At the r2SCAN level, HfO2: polar orthorhombic HfO2 with 1 La and 2 O added, and 1 Hf removed, in charge state −1, structure c88095 shows an E_rel (start = 0) of -0.46 eV.

According to PBEsol, Si: the Si(001) surface with 1 As, 2 B and 2 H added, structure 00c74e has an E_rel (start = 0) of -1.12 eV.

According to PBEsol, SiC: 4H-SiC with 3 N added and 1 C removed, structure b4375c has an E_rel (start = 0) of -1.46 eV.

According to PBEsol, structure 605669 of the −1 charged defect created in GaN by removal of 3 Ga and incorporation of 3 Be and 2 H has an E_rel (start = 0) of -0.13 eV.